HISS gives rhombohedral ordered Mg0.25Cd0.75S (space group R3m) (-4.5% biaxial strain parallel to (10-10)) a lowest optical phonon at the zone centre (negative if imaginary) of 31.47 cm⁻¹.

r²SCAN+SOC gives tetragonal InSn (space group P4/mmm) ([100] axis strained uniaxially by +1%) (remark: doubtful: the k-mesh, or the interpolation on it, may be too coarse) a volume of 27.0 Å³ per atom.

r²SCAN+rVV10 gives trigonal HSbSi (space group P3m1) a hole mass (harmonic mean over directions) of 0.215 m_e.

DFT-LDA predicts that trigonal Pt2S5SeZr (space group P3m1) has a theoretical band gap of 0.00 eV.

GGA-PBEsol predicts that β-NOTa has a mean electronic relative permittivity of 8.876 and a long-wavelength refractive index (mean over directions) of 2.979.

r²SCAN gives orthorhombic ordered Ga0.8Al0.2Sb (space group Imm2) a mean electron mass of 0.04 electron masses.

optB88-vdW predicts that hexagonal CsIrTe2 (space group P63/mmc) has a hole mass (harmonic mean over directions) of 0.970 m_e, a shear modulus (Hill average) of 24.97 GPa, a Young's modulus (Hill average) of 63.75 GPa, an elastic constant C11 of 96.53 GPa and an elastic constant C12 of 38.09 GPa.

HSE gives Pb4SeTe3 (space group Cmmm) a volume of 33.3 Å³ per atom.

GGA-PBEsol predicts that rhombohedral CN5Zr6 (space group R32) (remark: without LO-TO splitting) has a top optical phonon of 592 cm⁻¹.

vdW-DF2 gives monoclinic Br2I4IrLiRb2 (space group C2/m) a volume of 37.5 Å³ per atom.

HSE gives cubic PV3 (space group Pm-3n) (remark: doubtful: the average over energy may be far from the value at the Fermi level itself, and can even change the other way) a density of states within about 0.2 eV of the Fermi level of 0.291 states/eV per atom.

HSE06+D3(BJ) gives Sn2TaSe4Te2 (space group C2/m) (+0.5% biaxial strain in the (001) plane) a density of states within about 0.2 eV of the Fermi level of 0.205 states/eV per atom, an energy relative to the unstrained cell of 0.295 meV/atom and a mean in-plane stress, positive in tension of 0.340 GPa.

GGA-PBEsol gives orthorhombic Cs6Fr2SeTe3 (space group Fmm2) a volume of 54.8 Å³ per atom.

GGA-PBEsol gives tetragonal Mo2Ta3Ti (space group P4/mmm) an energy of formation of -0.10 eV per atom.

PET-OMat-S (machine-learned potential) predicts that WNbCN (space group Pmma) has a volume of 10.7 Å³ per atom.

r²SCAN predicts that tetragonal AgHg2InTe4 (space group I-42m) has a density of 6.768 g/cm³, a mean distance to the nearest neighbour of 2.809 Å, a lattice constant a of 6.545 Å, a lattice constant c of 12.99 Å and a mean distance from Te to its 4 nearest neighbours of 2.827 Å.

GGA-PBEsol gives trigonal In3NP2 (space group P3m1) a volume of 21.9 Å³ per atom.

r²SCAN+D3(BJ)-ATM+SOC gives monoclinic H4K4SSe2Te (space group Cm) an energy of formation of -0.81 eV per atom.

GGA-PBEsol gives B2 InRh (-3% biaxial strain parallel to (001)) (remark: without LO-TO splitting) a top optical phonon of 190 cm⁻¹.

HSE predicts that PdPtH6 (space group R-3) (-1.6% biaxial strain in the (10-10) plane) (remark: without LO-TO splitting) has a top optical phonon of 2110 cm⁻¹.

r²SCAN gives rhombohedral B2GeO6Zn (space group R-3) a density of 4.859 g/cm³, a mean distance to the nearest neighbour of 1.503 Å, a lattice constant a of 4.586 Å, a lattice constant c of 14.39 Å and a mean distance from the Zn site to its 6 nearest neighbours of 2.125 Å.

GGA-PBEsol predicts that orthorhombic N4NbTi2Zr (space group Pmm2) (using the ZrNbW2N4 cell parameters) has a resistivity at 300 K of 42.0 μΩ cm.

DFT-LDA predicts that trigonal CHf6NO (space group P312) ([1-100] axis strained uniaxially by -3%) has a density of states within about 0.2 eV of the Fermi level of 0.686 states/eV per atom.

PET-OMat-S (machine-learned potential) predicts that tetragonal As4MgSn2Zn (space group I-4) has a volume of 27.5 Å³ per atom.

PET-MAD-S 1.6+D3(BJ) (machine-learned potential) predicts that trigonal SSeZr (space group P3m1) (+1% biaxial strain parallel to (0001)) has a volume of 24.4 Å³ per atom.

HSE predicts that trigonal CV2 (space group P-3m1) ([11-20] axis strained uniaxially by +2.4%) has a theoretical band gap of 0.00 eV. Experiment gives unstrained VC0.5 (alloy, orthorhombic, Pbcn) a band gap of 0 eV (a metal, no gap).

mBEEF predicts that hexagonal CaH6LuNa (space group P-6) has a volume of 11.0 Å³ per atom.

r²SCAN+rVV10 predicts that Ge3SbGaTe6 (space group R3m) has a density of 6.291 g/cm³, a mean distance to the nearest neighbour of 2.848 Å, a lattice constant a of 4.127 Å, a lattice constant c of 63.09 Å and a mean distance from the Sb site to its 6 nearest neighbours of 3.055 Å.

GGA-PBEsol predicts that monoclinic HKO2Se (space group P21/m) has a bulk modulus of 19 GPa.

vdW-DF-cx gives L12 Fe3Ga (space group Pm-3m) (strained +3% in shear between [001] and [110]) a net moment of 1.71 μB per atom.

MACE-MPA-0 (machine-learned potential) predicts that rhombohedral HInS2 (space group R3m) has a shear modulus (Hill average) of 8.62 GPa, a Young's modulus (Hill average) of 23.75 GPa, an elastic constant C11 of 79.07 GPa, an elastic constant C12 of 51.05 GPa, an elastic constant C13 of 12.32 GPa and an elastic constant C33 of 31.74 GPa.

r²SCAN gives orthorhombic AgPd2Pt2Sr (space group Imm2) a mean distance from Pt to its 6 nearest neighbours of 2.691 Å.